Computed values

PBEsol+DMFT run on HfTiSn2C4 (P3m1) finished: largest lasting moment of a d shell in the paramagnet = 0.043 μB, largest instantaneous moment of a d shell = 1.447 μB
PBEsol+DMFT run on TaNbGe (Fmmm) finished: largest lasting moment of a d shell in the paramagnet = 0.081 μB, largest instantaneous moment of a d shell = 1.732 μB, mass enhancement of the quasiparticles = 1.059